r²SCAN predicts that Na2Cu3Ge4O12 [P-1] has an effective hole mass 8° away from the [10−1] direction of 2.0 m₀ and an effective hole mass 9° away from the [110] direction of 5.2 m₀. r²SCAN+rVV10 predicts that BaGd2Te4 [Pnma] has an a-axis hole effective mass of 0.30 m₀, a m*_h,∥c of 1.1 m₀ and a hole effective mass along the b axis of 1.7 m₀. r²SCAN+rVV10 gives the sodium thallium iridium chloride Na2TlIrCl8 [No. 10] a m_h* (7° from c) of 2.0 m₀ and a hole effective mass at 7° from the normal to the bc plane of 7.0 m₀. r²SCAN gives CeClF4Li [No. 12] a m*_h,∥c of 0.72 m₀. r²SCAN+rVV10 gives C11H17NO9Zn [No. 1] an effective hole mass 3° away from the [1−10] direction of 4.3 m₀, an effective hole mass 5° away from the [110] direction of 14 m₀ and a m* of holes at 6° from the normal to (001) of 20 m₀. r²SCAN predicts that BaGeO2S [Cmcm] has a hole effective mass along the b axis of 1.4 m₀, a m*_h,∥c of 1.6 m₀ and an a-axis hole effective mass of 1.7 m₀. r²SCAN+rVV10 predicts that C22H34MnN6O12 [P-1] has a hole effective mass at 3 degrees from the crystallographic a direction of 12 m₀. r²SCAN+rVV10 predicts that In2S2Te2Zn [No. 1] has a m_h* (20° from c) of 0.19 m₀, a hole effective mass at 13° from the normal to the bc plane of 1.3 m₀ and a hole effective mass m_h* at 17° from the b* axis of 4.8 m₀.